| compound | symmetry | method | energy of the cheapest swap of two unlike atoms [eV] |
|---|---|---|---|
| FeCo$_2$B | Pnma, #62 | r2SCAN meta-GGA | 0.19 |
| chalcopyrite CuAlS$_2$ | I$\bar{4}$2d, #122 | HSE06 hybrid DFT | 1.57 |
| CaPt3Si2 | C2/m | r2SCAN meta-GGA | 1.94 |
| Mn5Al | Cmmm | r2SCAN meta-GGA | 0.35 |